Calculated properties

3C-silicon carbide, Zn at an interstitial site (Zn_{i}), in the q = +2 charge state | hybrid DFT (HSE06) | direction-independent on-site spring constant k of zinc: 21.9 eV/Å²
diamond-cubic Ge (Fd-3m), interstitial Zn, neutral | DFT (PBEsol) (remark: from a small supercell, whose images affect the defect strongly; the host's gap nearly or wholly closes in this functional; sensitive to a small gap between the defect's levels) | direction-independent on-site spring constant k of zinc: 4.3 eV/Å²
indium gallium zinc oxide (ZnInGaO4) (R3m), modeled as an ordered crystal | DFT (PBEsol) | minimum principal value of the onsite force-constant tensor Φii of the zinc atom: 10.0 eV/Å² | intermediate principal on-site spring constant k_mid of zinc: 10.0 eV/Å² | Zn self-force constant along the stiffest principal axis: 10.7 eV/Å²
cadmium telluride (CdTe), Zn atom occupying a Cd lattice site (Zn_{Cd}), electrically neutral | DFT (r2SCAN) (remark: a lower structure may have been missed; this charge state may not be the stable one) | direction-independent on-site spring constant k of zinc: 4.4 eV/Å²
aluminum nitride (AlN), Zn atom occupying an Al lattice site (Zn_{Al}), in the q = -1 charge state | DFT (PBEsol) | minimum principal value of the onsite force-constant tensor Φii of the zinc atom: 11.0 eV/Å² | intermediate principal on-site spring constant k_mid of zinc: 11.5 eV/Å² | Zn self-force constant along the stiffest principal axis: 11.5 eV/Å²
beta-silicon nitride (P6_3/m), Zn at an interstitial site (Zn_{i}), in the q = +2 charge state | DFT (PBEsol) (remark: rough, as an atom is too loosely held to be harmonic) | minimum principal value of the onsite force-constant tensor Φii of the zinc atom: 1.3 eV/Å² | intermediate principal on-site spring constant k_mid of zinc: 7.0 eV/Å² | Zn self-force constant along the stiffest principal axis: 7.0 eV/Å²
indium arsenide (InAs), Zn atom occupying an In lattice site (Zn_{In}), in the q = -1 charge state | DFT (PBEsol) (remark: its small supercell probably lowers the symmetry; the host's gap nearly or wholly closes in this functional) | minimum principal value of the onsite force-constant tensor Φii of the zinc atom: 5.6 eV/Å² | intermediate principal on-site spring constant k_mid of zinc: 5.6 eV/Å² | Zn self-force constant along the stiffest principal axis: 5.7 eV/Å²
silicon (Si), Zn at an interstitial site (Zn_{i}), net charge: +1, unpaired electrons: 1 | hybrid DFT (HSE06) | direction-independent on-site spring constant k of zinc: 5.7 eV/Å²
monoclinic zirconia, Zn atom occupying a Zr lattice site (Zn_{Zr}), in the q = -2 charge state | DFT (PBEsol) | minimum principal value of the onsite force-constant tensor Φii of the zinc atom: 4.3 eV/Å² | intermediate principal on-site spring constant k_mid of zinc: 6.6 eV/Å² | Zn self-force constant along the stiffest principal axis: 8.5 eV/Å²